Simulation summary

H/Si(111) (initially one H atop each surface Si) with 5.2 × 10¹⁴ cm⁻² of added HCl, recoil ejection of SiCl3 from the surface, kick along the outward normal to the group SiCl3 as a whole, which has 1 Si-Si bond to the surface and whose Si lies 1.72 Å below the highest atom, 1.15 nm² cell at 0 K by r²SCAN molecular dynamics (remark: this method missed its lab check on differences between elements' cohesive energies; the threshold for a recoil of one of its atoms alone could be quite different) → threshold recoil energy (at which the Si leaves as SiCl3(SiH2)) 5.79 eV